DFT results

A (100)-oriented surface of Rb₅ClI₄ in Immm (10.0 Å film) was studied in HSE06, where its calculated band gap E_g equals 4.44 eV.
A substitutional manganese impurity at the bismuth site (Mn_Bi) in Mg-Ag-Bi compound Mg₄Ag₅Bi in P4/mmm (1 in 4) was studied in MACE-MPA-0 (machine-learned potential), where its substitutional energy equals 0.52 eV.
Within N12, barium scandium lead oxide (Ba₆ScPbO₂) in Fm3̄m is found to have a V/N of 33.1 Å³/atom.
The (100) surface of MgHg2Te3 in Cmc21 (6.9 Å film) was studied in PBEsol, where its conduction band minimum below the vacuum level equals 3.81 eV.
Within r2SCAN, a substitutional ruthenium impurity at the tantalum site (Ru_Ta) in tantalum oxide (Ta₂O₅) in Cmmm (1 in 8) is found to have a substitutional energy of 8.04 eV.
Within r2SCAN, calcium oxide (CaO₂) in Pa3̄ is found to have a V/N of 13.3 Å³/atom.
Within r2SCAN, the Mn-Co compound MnCo₄ in P1̄ is found to have a net magnetic moment μ of 2.11 μ_B/atom.
Within HSE06, a (001)-oriented surface of magnesium mercury oxide (MgHgO₂) in C2/c (5.3 Å film) is found to have a conduction band minimum below the vacuum level of 2.71 eV.
Within r2SCAN, the (11-20) surface of Mn2AuN in R-3m (4.3 Å film) is found to have a net magnetic moment μ of 1.77 μ_B/atom.
A substitutional cadmium impurity at the gallium site (Cd_Ga) (site 1 of 3) in Ca-Au-In-Ga compound Ca₂Au₃InGa₄ in P4̄m2 (12.5% Cd) was studied in LDA, where its density of states N(E) averaged over approximately E_F ± 0.4 eV equals 0.422 states/eV per atom.
Sr2TiNbB8 in Immm was studied in PBEsol, where its formation energy per atom equals -0.47 eV/atom.
Within r2SCAN, a (010)-oriented surface of Pt-In compound Pt₅In in C2/m (8.5 Å film) is found to have a mean nearest-neighbour distance of 2.735 Å, a vertical distance between the film's topmost and bottommost nuclei of 6.887 Å and a shortest interatomic distance of 2.714 Å.
Within PBEsol, a thin film exposing the (001) face of Ba-Mg-Ag compound BaMgAg (about 9 Å thick (on the ordered crystal's own axes)) is found to have a vacuum work function of 2.27 eV.
A neutral scandium-site vacancy (V_Sc) (site 1 of 2) in yttrium scandium indium nitride (Y₂Sc₄InN₇) in C2/m (42-atom cell) was studied in DD-RSH-CAM, where its calculated widest gap in the density of states around E_F equals 1.089 eV, its calculated E_gap (HOMO-LUMO) equals 0.000 eV, its net spin magnetisation per cell equals 3 Bohr magnetons and its maximum site-projected spin moment equals 0.470 Bohr magnetons.
Within HSE06, a (010)-oriented surface of Ca-La-Ni-Cu compound CaLaNiCu in Amm2 (3.9 Å film) (remark: doubtful: it includes the strain energy of another functional's geometry) is found to have a surface energy σ of 0.82 J/m².
Within PBEsol, a 2D sheet of WMoS₂Se₂ (remark: doubtful) is found to have a conduction band minimum below the vacuum level of 4.25 eV.